Calculated properties

orthorhombic Y₂ScCuAl₃Ge₂ (Amm2, No. 38) by r2SCAN meta-GGA => position of the reflectivity dip 410 nm, reflectivity at the dip 49 %